First-principles data

Formula, Space group, System, Theory, Remark, Result
an extra B atom in amorphous MoN, -, "in one cell, at the most stable site, with nearby atoms N 1.45, N 1.46, N 1.47, Mo 2.47, Mo 2.47, Mo 2.48 Å away", r²SCAN, a learned potential made the glass, "ν_min of the three B modes (host fixed) 569 cm-1; ν_2 of B (fixed host, ν_1 ≤ ν_2 ≤ ν_3) 912 cm-1; wavenumber of the highest of three localised boron modes in a rigid host 969 cm-1"
Si2N2O, "Cmc2_1, #36", "Zn_Si center, total magnetization (μB): 1 for q = -1, 0 for q = -2", DD-r2SCAN, "from an extrapolated curve; such barriers missed their lab check, and real ones can be far lower", classical hole capture barrier at charge -2 from the configuration coordinate diagram 1.01 eV